Calculated properties

Compound; Case; Theory; Distance r(H–O) to the 4th nearest O (counting atoms neighbouring H or its site before relaxation) [Å]
monoclinic hafnium oxide; H_O defect, threefold-coordinated O site, charge state -1, H displaced off-site on relaxation; HSE06; 2.63